Computed values

r²SCAN+U gives Ce1 I4 Sr1 (space group C2/c, monoclinic) a principal component of the electric field gradient at the strontium site of -1.99 ×10²¹ V/m², an EFG asymmetry (Sr) of 0.60, an absolute value of the nuclear quadrupole coupling constant of strontium of 14.7 MHz and a highest ν_NQR(Sr) of 2.37 MHz.

r²SCAN+rVV10 predicts that SrLu2Se4 (space group Pnma) has a principal component of the electric field gradient at the strontium site of -0.27 ×10²¹ V/m², an EFG asymmetry (Sr) of 0.10, an absolute value of the nuclear quadrupole coupling constant of strontium of 1.99 MHz and a highest ν_NQR(Sr) of 0.332 MHz.

r2SCAN meta-GGA gives KOH·H2O (space group P21/c) a principal component of the electric field gradient at the potassium site of -1.04 ×10²¹ V/m², an EFG asymmetry (K) of 0.45, an absolute value of the nuclear quadrupole coupling constant of potassium of 1.51 MHz and a highest ν_NQR(K) of 0.782 MHz.

r2SCAN meta-GGA gives Cu2 S1 Se3 Sn1 Zn1 (space group P1, triclinic) a principal component of the electric field gradient at the sulfur site of 9.90 ×10²¹ V/m², an EFG asymmetry (S) of 0.32, an absolute value of the nuclear quadrupole coupling constant of sulfur of 16.6 MHz and a highest ν_NQR(S) of 8.45 MHz.

r2SCAN meta-GGA gives Ag1 F6 K2 Na1 (space group Fm3̄m, cubic) a principal component of the electric field gradient at the potassium site of 0.00 ×10²¹ V/m², a principal component of the electric field gradient at the sodium site of 0.00 ×10²¹ V/m², a principal component of the electric field gradient at the silver site of 0.00 ×10²¹ V/m², a principal component of the electric field gradient at the fluorine site of 12.7 ×10²¹ V/m² and an EFG asymmetry (F) of 0.00.

r²SCAN+U predicts that SrCaCu2O4 (space group I4/mmm) has a principal component of the electric field gradient at the strontium site of -5.03 ×10²¹ V/m², an EFG asymmetry (Sr) of 0.00, an absolute value of the nuclear quadrupole coupling constant of strontium of 37.1 MHz, a highest ν_NQR(Sr) of 6.19 MHz, a principal component of the electric field gradient at the calcium site of -1.51 ×10²¹ V/m² and an EFG asymmetry (Ca) of 0.00.

r2SCAN meta-GGA gives Cs1 Ga1 O4 Ti1 (space group Cm, monoclinic) a principal component of the electric field gradient at the gallium site of -3.39 ×10²¹ V/m², an EFG asymmetry (Ga) of 0.47, an absolute value of the nuclear quadrupole coupling constant of gallium of 14.0 MHz, a highest ν_NQR(Ga) of 7.26 MHz, a principal component of the electric field gradient at the titanium site of 2.34 ×10²¹ V/m² and an EFG asymmetry (Ti) of 0.32.

r2SCAN meta-GGA predicts that Au1 Mg2 Pd2 (space group C2/m, monoclinic) has a principal component of the electric field gradient at the magnesium site of 0.45 ×10²¹ V/m², an EFG asymmetry (Mg) of 0.29, an absolute value of the nuclear quadrupole coupling constant of magnesium of 2.16 MHz, a highest ν_NQR(Mg) of 0.637 MHz, a principal component of the electric field gradient at the palladium site of -2.09 ×10²¹ V/m² and an EFG asymmetry (Pd) of 0.78.

r2SCAN meta-GGA predicts that In2 Pt9 Sc1 (space group P4/mmm, tetragonal) has a principal component of the electric field gradient at the scandium site of -0.26 ×10²¹ V/m², an EFG asymmetry (Sc) of 0.00, an absolute value of the nuclear quadrupole coupling constant of scandium of 1.37 MHz, a highest ν_NQR(Sc) of 0.294 MHz, a principal component of the electric field gradient at the indium site of 0.71 ×10²¹ V/m² and an EFG asymmetry (In) of 0.00.

r²SCAN+U gives Cu1 F9 K3 Zn2 (space group C2/m, monoclinic) a principal component of the electric field gradient at the copper site of 29.5 ×10²¹ V/m², an EFG asymmetry (Cu) of 0.02, an absolute value of the nuclear quadrupole coupling constant of copper of 157 MHz, a highest ν_NQR(Cu) of 78.3 MHz, a principal component of the electric field gradient at the zinc site of 1.44 ×10²¹ V/m² and an EFG asymmetry (Zn) of 0.08.

r2SCAN meta-GGA predicts that Fe1 Mo1 Si1 (space group Pnma, orthorhombic) has a principal component of the electric field gradient at the silicon site of -0.25 ×10²¹ V/m² and an EFG asymmetry (Si) of 0.68.

r2SCAN meta-GGA predicts that Sc5RhGa4 (space group P4/mmm) has a principal component of the electric field gradient at the rhodium site of -2.65 ×10²¹ V/m² and an EFG asymmetry (Rh) of 0.00.

r²SCAN+rVV10 gives Ba1 Na2 S2 (space group P3̄m1, trigonal) a principal component of the electric field gradient at the sodium site of 0.084 ×10²¹ V/m², an EFG asymmetry (Na) of 0.00, an absolute value of the nuclear quadrupole coupling constant of sodium of 0.212 MHz, a highest ν_NQR(Na) of 0.106 MHz, a principal component of the electric field gradient at the barium site of 0.77 ×10²¹ V/m² and an EFG asymmetry (Ba) of 0.00.

r2SCAN meta-GGA gives B6 Cs2 H6 (space group Fm3̄m, cubic) a principal component of the electric field gradient at the cesium site of 0.00 ×10²¹ V/m², a principal component of the electric field gradient at the boron site of -0.45 ×10²¹ V/m², an EFG asymmetry (B) of 0.00, an absolute value of the nuclear quadrupole coupling constant of boron of 0.439 MHz, a highest ν_NQR(B) of 0.220 MHz and a principal component of the electric field gradient at the hydrogen site of 1.94 ×10²¹ V/m².

r2SCAN meta-GGA predicts that Cu3 Y2 Zn1 (space group Cm, monoclinic) has a principal component of the electric field gradient at the zinc site of 3.30 ×10²¹ V/m², an EFG asymmetry (Zn) of 0.31, an absolute value of the nuclear quadrupole coupling constant of zinc of 9.72 MHz and a highest ν_NQR(Zn) of 2.86 MHz.

r2SCAN meta-GGA predicts that Ca7 Co4 Sn13 (space group P4/m, tetragonal) has a principal component of the electric field gradient at the cobalt site of 1.86 ×10²¹ V/m², an EFG asymmetry (Co) of 0.01, an absolute value of the nuclear quadrupole coupling constant of cobalt of 18.9 MHz and a highest ν_NQR(Co) of 4.05 MHz.

r²SCAN+rVV10 gives CaAc2InN (space group P4/mmm) a principal component of the electric field gradient at the calcium site of -6.91 ×10²¹ V/m², an EFG asymmetry (Ca) of 0.00, an absolute value of the nuclear quadrupole coupling constant of calcium of 6.81 MHz, a highest ν_NQR(Ca) of 1.46 MHz, a principal component of the electric field gradient at the actinium site of -47.3 ×10²¹ V/m² and an EFG asymmetry (Ac) of 0.27.

r²SCAN+rVV10 predicts that Br4 Cd1 K2 (space group P2₁, monoclinic) has a principal component of the electric field gradient at the cadmium site of 4.53 ×10²¹ V/m² and an EFG asymmetry (Cd) of 0.77.

r2SCAN meta-GGA gives Pd1 Rh2 Sn2 (space group P4/mbm, tetragonal) a principal component of the electric field gradient at the rhodium site of -1.62 ×10²¹ V/m², an EFG asymmetry (Rh) of 0.39, a principal component of the electric field gradient at the palladium site of -4.86 ×10²¹ V/m², an EFG asymmetry (Pd) of 0.00, an absolute value of the nuclear quadrupole coupling constant of palladium of 77.6 MHz and a highest ν_NQR(Pd) of 23.3 MHz.

r2SCAN meta-GGA predicts that Ag3 Al1 Ga1 Zn1 (space group P2₁/m, monoclinic) has a principal component of the electric field gradient at the zinc site of -3.00 ×10²¹ V/m², an EFG asymmetry (Zn) of 0.47, an absolute value of the nuclear quadrupole coupling constant of zinc of 8.84 MHz, a highest ν_NQR(Zn) of 2.55 MHz, a principal component of the electric field gradient at the gallium site of -4.71 ×10²¹ V/m² and an EFG asymmetry (Ga) of 0.65.

r2SCAN meta-GGA gives Rh5Zn4Ga (space group P4/mmm) a principal component of the electric field gradient at the gallium site of -0.94 ×10²¹ V/m², an EFG asymmetry (Ga) of 0.00, an absolute value of the nuclear quadrupole coupling constant of gallium of 3.88 MHz and a highest ν_NQR(Ga) of 1.94 MHz.

r2SCAN meta-GGA predicts that Ag2 Al1 Pd2 (space group I4/mmm, tetragonal) has a principal component of the electric field gradient at the aluminum site of -0.58 ×10²¹ V/m², an EFG asymmetry (Al) of 0.00, an absolute value of the nuclear quadrupole coupling constant of aluminum of 2.06 MHz and a highest ν_NQR(Al) of 0.618 MHz.

r2SCAN meta-GGA predicts that La1 O8 Rb1 Te2 (space group C2/c, monoclinic) has a principal component of the electric field gradient at the rubidium site of 2.17 ×10²¹ V/m², an EFG asymmetry (Rb) of 0.63, an absolute value of the nuclear quadrupole coupling constant of rubidium of 7.00 MHz, a highest ν_NQR(Rb) of 3.73 MHz, a principal component of the electric field gradient at the lanthanum site of 5.81 ×10²¹ V/m² and an EFG asymmetry (La) of 0.77.

r2SCAN meta-GGA predicts that As2 Mg1 Pd2 Y1 (space group P6₃/mmc, hexagonal) has a principal component of the electric field gradient at the arsenic site of 7.69 ×10²¹ V/m², an EFG asymmetry (As) of 0.00, an absolute value of the nuclear quadrupole coupling constant of arsenic of 57.8 MHz and a highest ν_NQR(As) of 28.9 MHz.

r²SCAN+rVV10 gives I6 La1 Na2 Tl1 (space group R3, rhombohedral) a principal component of the electric field gradient at the thallium site of 3.42 ×10²¹ V/m², an EFG asymmetry (Tl) of 0.00, a principal component of the electric field gradient at the lanthanum site of 0.047 ×10²¹ V/m², an EFG asymmetry (La) of 0.00, an absolute value of the nuclear quadrupole coupling constant of lanthanum of 0.233 MHz and a highest ν_NQR(La) of 0.050 MHz.

r2SCAN meta-GGA gives Al1 N1 Zr6 (space group R3̄, rhombohedral) a principal component of the electric field gradient at the zirconium site of -6.43 ×10²¹ V/m², an EFG asymmetry (Zr) of 0.36, an absolute value of the nuclear quadrupole coupling constant of zirconium of 27.4 MHz, a highest ν_NQR(Zr) of 8.02 MHz, a principal component of the electric field gradient at the aluminum site of 0.82 ×10²¹ V/m² and an EFG asymmetry (Al) of 0.00.

r²SCAN+U gives Br4 Cs2 I2 U1 (space group I4/mmm, tetragonal) a principal component of the electric field gradient at the cesium site of 1.62 ×10²¹ V/m², an EFG asymmetry (Cs) of 0.00, an absolute value of the nuclear quadrupole coupling constant of cesium of 0.135 MHz, a highest ν_NQR(Cs) of 0.029 MHz, a principal component of the electric field gradient at the iodine site of 10.4 ×10²¹ V/m² and an EFG asymmetry (I) of 0.00.

r2SCAN meta-GGA predicts that Ba1 C8 N8 Pt2 Rb2 (space group P4/mmm, tetragonal) has a principal component of the electric field gradient at the rubidium site of -2.07 ×10²¹ V/m², an EFG asymmetry (Rb) of 0.01, an absolute value of the nuclear quadrupole coupling constant of rubidium of 6.67 MHz, a highest ν_NQR(Rb) of 3.33 MHz, a principal component of the electric field gradient at the barium site of -3.55 ×10²¹ V/m² and an EFG asymmetry (Ba) of 0.00.

r²SCAN+U predicts that AgNiInF6 (space group P-31c) has a principal component of the electric field gradient at the silver site of -0.03 ×10²¹ V/m², an EFG asymmetry (Ag) of 0.00, a principal component of the electric field gradient at the nickel site of 0.32 ×10²¹ V/m², an EFG asymmetry (Ni) of 0.00, an absolute value of the nuclear quadrupole coupling constant of nickel of 1.27 MHz and a highest ν_NQR(Ni) of 0.635 MHz.

r²SCAN+rVV10 gives C₆H₅IO (space group P2₁/c, monoclinic) a principal component of the electric field gradient at the oxygen site of 13.0 ×10²¹ V/m², an EFG asymmetry (O) of 0.72, an absolute value of the nuclear quadrupole coupling constant of oxygen of 8.06 MHz, a highest ν_NQR(O) of 2.23 MHz, a principal component of the electric field gradient at the iodine site of -135 ×10²¹ V/m² and an EFG asymmetry (I) of 0.53.

r²SCAN+U predicts that Br1 Cs1 Cu1 F2 (space group Cmcm, orthorhombic) has a principal component of the electric field gradient at the fluorine site of 12.1 ×10²¹ V/m² and an EFG asymmetry (F) of 0.01.

r²SCAN+U gives Ac1 F6 Ni1 (space group C2/m, monoclinic) a principal component of the electric field gradient at the nickel site of 14.4 ×10²¹ V/m², an EFG asymmetry (Ni) of 0.21, an absolute value of the nuclear quadrupole coupling constant of nickel of 56.2 MHz, a highest ν_NQR(Ni) of 28.3 MHz, a principal component of the electric field gradient at the actinium site of -19.5 ×10²¹ V/m² and an EFG asymmetry (Ac) of 0.77.